Simulation summary

According to r2SCAN+rVV10, tetragonal (P42/nmc) Hf0.5Zr0.5O2 doped with 6.25 at.% Ti (cation basis) (lattice-matched to the polar phase's (001) plane under +1% biaxial strain, own minimum-energy orientation, cation disorder from a single Hf15Zr15Ti2O64 SQS) (remark: not checked against measurements; the tetragonal cell is distorted, and is tetragonal only on average) has a mean optical permittivity of 4.91. At the PBEsol level, tetragonal (P42/nmc) ZrO2 with uncompensated O vacancies on 3.12% of the O sites (in its most stable orientation for a coherent match to the (001) plane of the polar polymorph under -2% biaxial strain, Zr32O62 supercell) (remark: not checked against measurements) shows a mean optical permittivity of 6.21. According to r²SCAN, charge-compensated Lu-doped tetragonal Hf0.5Zr0.5O2 (P42/nmc) with Lu on 12.5% of cation sites and vacancies on 3.12% of O sites (zero stress, one Hf14Zr14Lu4O62 special quasirandom structure (SQS)) (remark: not checked against measurements) has a mean optical permittivity of 4.79. At the LDA level, tetragonal (P42/nmc) HfO2 doped with 18.8 at.% Sn (cation basis) (zero stress, one Hf26Sn6O64 special quasirandom structure (SQS)) (remark: not checked against measurements; the tetragonal cell is distorted, and is tetragonal only on average) shows a mean optical permittivity of 5.12. According to PBEsol, tetragonal (P42/nmc) ZrO2 co-doped with 6.25 at.% Y and 6.25 at.% Nb (cation basis) (lattice-matched to the polar phase's (001) plane under -2% biaxial strain, own minimum-energy orientation, cation disorder from a single Zr28Y2Nb2O64 SQS) (remark: not checked against measurements) has a mean optical permittivity of 5.59. At the r2SCAN+rVV10 level, tetragonal (P42/nmc) ZrO2 with Yb on 18.8% of the cation sites and compensating vacancies on 4.69% of the O sites (stress-free, one quasi-random Zr26Yb6O61 cell) (remark: not checked against measurements; nearer to cubic than to tetragonal) shows a mean optical permittivity of 4.87. At the LDA level, charge-compensated La-doped tetragonal ZrO2 (P42/nmc) with La on 6.25% of cation sites and vacancies on 1.56% of O sites (lattice-matched to the polar phase's (001) plane under -2% biaxial strain, own minimum-energy orientation, cation disorder from a single Zr30La2O63 SQS) (remark: not checked against measurements) shows a mean optical permittivity of 5.53. According to HSE06, 6.25 cat.% La + 3.12 cat.% Ce co-doped tetragonal ZrO2 (P42/nmc) with compensating O vacancies on 1.56% of O sites (zero stress, one Zr29La2CeO63 special quasirandom structure (SQS)) (remark: not checked against measurements; the tetragonal cell is distorted, and is tetragonal only on average) has a mean optical permittivity of 4.70.